Simulation summary

monoclinic Mg4SSeTe2 (Cm) / GGA-PBEsol / bulk modulus B0: 42 GPa
monoclinic ordered In0.2Al0.8P (Cm) / GGA-PBEsol / bulk modulus B0: 83 GPa
cubic ordered Mg0.75Zn0.25Se (P-43m) / GGA-PBEsol / bulk modulus B0: 51 GPa
cubic TiW3 (Pm-3n) / r²SCAN / bulk modulus B0: 257 GPa